Computed values

Formula  Symmetry  Method  Remark  Energy of mixing from Be and Ca in the P63/mmc structure [meV/atom]
CaBe3  P63/mmc  LDA  doubtful: it includes the strain energy of another functional's geometry  240.2